Computed values

With DFT-PBEsol, we obtain for boundary diffusion of Ag in hcp Ru along the (11-21)[1-100] symmetric tilt boundary (remark: the same calculation in r2SCAN missed its lab check) an Em of the Ag–vacancy complex on Ru sites, ∥ [1-100] of 1.75 eV and an Em of the Ag–vacancy complex on Ru sites, ∥ [11-2-6] of 1.75 eV.